First-principles data

α-copper(II) nitrate by r²SCAN -> effective mass of electrons along the crystallographic c axis 6.7 m₀, a-axis electron effective mass 19 m₀
Ba2PrPaO6 in #14 by r²SCAN -> mean Ba Bader volume 24.5 Å^3, mean Pr Bader volume 17.3 Å^3, mean Pa Bader volume 15.6 Å^3, mean O Bader volume 15.9 Å^3
kotulskite (palladium monotelluride) by r²SCAN -> lightness in the CIE L*a*b* color space 90, CIE a* -6, yellowness (b*) 12, CIE 1976 a,b chroma 14
BaCaTc2O8 in #164 by r²SCAN -> conduction-band density-of-states effective mass 7.0 m₀, effective density of states for electrons at room temperature 4.7e+20 cm⁻³, energy difference from the first conduction band to the next with the same spin 0.39 eV, effective mass (holes) 8.8 m₀, density of states effective mass of holes 13 m₀, effective valence band density of states (300 K) 1.2e+21 cm⁻³
PbMnCr2O8 in #12 by r²SCAN+U -> energy offset ΔE to the next same-spin valence band 0.00 eV
Mg2Si2AsP3 in #5 by r²SCAN -> conduction-band density-of-states effective mass 0.35 m₀, effective density of states for electrons at room temperature 5.3e+18 cm⁻³, energy difference between the first and second conduction bands 1.14 eV, effective mass (holes) 0.51 m₀, density of states effective mass of holes 0.49 m₀, effective valence band density of states (300 K) 8.7e+18 cm⁻³
MgMn2GaO6 in #1 by r²SCAN+U -> B/G 2.25, longitudinal speed of sound 7.87 km s⁻¹, transverse sound velocity 4.16 km s⁻¹, average acoustic velocity 4.65 km s⁻¹, Debye temperature 648 K, minimal lattice thermal conductivity (k_min) 2.0 W m-1 K-1
NbNi2TeSe in #62 by r²SCAN+rVV10 -> average Ni Bader charge -0.33 e, average Nb Bader charge 1.40 e, average Te Bader charge -0.09 e, average Se Bader charge -0.64 e